Computed values

At the rev-vdW-DF2//r2SCAN+rVV10 level, the reaction EtSH → C2H5S* + H* (by C-H scission; EtSH = ethanethiol) on pristine W(110) (lateral cell area: 1.13 nm²) (remark: not checked against measurements) shows a reaction energy (from the separated reactants to the adsorbed products) of -2.02 eV.